Computed values

crystal, space group, case, theory, result
Mg2Y3, #123, at 6 GPa, revTPSS, optical reflectivity at a wavelength of 589 nm 55.01 %; imaginary part of the refractive index at 589 nm 3.245; imaginary part of the refractive index at 193 nm 1.708
CoCuAl4, C2/m, -, WC, density of electronic states g(E) within roughly 0.2 eV on either side of the Fermi level 0.332 states/eV per atom